PBEsol gives BaZn₂Al₃ (P6/mmm, #191) a lowest Γ-point phonon frequency excluding acoustic modes (imaginary reported as negative) of 99.23 cm^-1, an ab-plane electron-phonon resistivity at 300 K of 14.31 μΩ·cm, a 300 K lattice-scattering resistivity along c of 12.89 μΩ·cm, an electron-phonon coupling parameter of 0.462 and a mean free path le of conduction electrons at 300 K of 9.845 nm. PBEsol gives YAlSn (P6̄m2, #187) (fixed LaAlSn cell) a lowest Γ-point phonon frequency excluding acoustic modes (imaginary reported as negative) of -69.76 cm^-1. PET-OMAD-S (machine-learned potential) gives BePbS₂ (C2/m, #12) a lowest Γ-point phonon frequency excluding acoustic modes (imaginary reported as negative) of -245.6 cm^-1. r²SCAN predicts that Ba4GeS5 (I4) has a lowest Γ-point phonon frequency excluding acoustic modes (imaginary reported as negative) of -84.22 cm^-1, a mean electronic dielectric constant ε∞ of 5.121, a n_avg (long-wavelength limit, mean over directions) of 2.263 and a refractive index difference ne − no of -0.145. rVV10 gives PtS₂Cl₆ (P1̄, #2) (under 8 GPa pressure) a lowest Γ-point phonon frequency excluding acoustic modes (imaginary reported as negative) of 72.10 cm^-1. PBEsol gives Ti₃In₃Al₂ (P6̄2m, #189) a lowest Γ-point phonon frequency excluding acoustic modes (imaginary reported as negative) of 76.84 cm^-1. PBEsol predicts that Hf₂Sn (Cmmm, #65) (under biaxial strain of +2% in the (100) plane) has a lowest Γ-point phonon frequency excluding acoustic modes (imaginary reported as negative) of 81.75 cm^-1. r²SCAN gives YScCu₂Ga₂ (P3̄m1, #164) a lowest Γ-point phonon frequency excluding acoustic modes (imaginary reported as negative) of 85.71 cm^-1. r²SCAN gives Ga2InN2Sb (Cm) a lowest Γ-point phonon frequency excluding acoustic modes (imaginary reported as negative) of 74.89 cm^-1. MACE-MPA-0 (machine-learned potential) predicts that TiMo2NbC4 (Pmm2) has a lowest Γ-point phonon frequency excluding acoustic modes (imaginary reported as negative) of -34.31 cm^-1. rVV10 predicts that Zr₃S₄Te₂ (P3̄m1, #164) (under biaxial strain of -1% in the (0001) plane) has a lowest Γ-point phonon frequency excluding acoustic modes (imaginary reported as negative) of 19.26 cm^-1. PBEsol predicts that WAg2Cu (I4/mmm) has a lowest Γ-point phonon frequency excluding acoustic modes (imaginary reported as negative) of 120.5 cm^-1. HSE12s+SOC predicts that Cs2Al2P2S (C2/m) (-2% biaxial strain in the (001) plane) has a lowest Γ-point phonon frequency excluding acoustic modes (imaginary reported as negative) of 50.03 cm^-1. PBEsol gives NaBeAs (P6₃/mmc, #194) a lowest Γ-point phonon frequency excluding acoustic modes (imaginary reported as negative) of 67.01 cm^-1. PET-OMAD-S (machine-learned potential) predicts that Al₂CO (I4̄2d, #122) has a lowest Γ-point phonon frequency excluding acoustic modes (imaginary reported as negative) of 247.8 cm^-1, a κl,avg (300 K) of 41.69 W/mK, a κ_lat ⊥ c at 300 K of 40.03 W/mK, a c-axis lattice thermal conductivity at 300 K of 45.00 W/mK and a mean phonon thermal conductivity κph at 300 K, excluding phonon-isotope scattering of 41.75 W/mK. HSE06 predicts that Cu₂SnGeTe₄ (I4̄2m, #121) has a lowest Γ-point phonon frequency excluding acoustic modes (imaginary reported as negative) of 26.53 cm^-1.